Calculated properties

Compound  Symmetry  System  Method  Remark  Result
monoclinic PdSnSe₃  C2/m  -  r2SCAN+rVV10  -  calculated largest E_g near the Fermi energy 0.811 eV; calculated energy gap between occupied and unoccupied states 0.811 eV
monoclinic Ba₂SrCaSe₄  P2/m  neutral interstitial Ba, 32-atom supercell  PBEsol+D3  doubtful: the moment doesn't fit the electron count, so bands are partly filled on this k-mesh  calculated largest E_g near the Fermi energy 1.746 eV; calculated energy gap between occupied and unoccupied states 0.000 eV
rhombohedral SrBiFeTiO₆  R3  substitutional Se impurity at the O site (next to 1 Fe and 1 Ti), 1 out of 24  HSE  not the ground state  calculated largest E_g near the Fermi energy 2.562 eV; calculated energy gap between occupied and unoccupied states 2.562 eV; total spin magnetic moment of the cell 20 Bohr magnetons; maximum spin magnetic moment on a single atom 4.034 Bohr magnetons
orthorhombic Cs₂SnBrI₃  Immm  substitutional Te impurity at the I site (6-fold site), 1 out of 15  DFT-LDA  -  calculated largest E_g near the Fermi energy 0.780 eV; calculated energy gap between occupied and unoccupied states 0.000 eV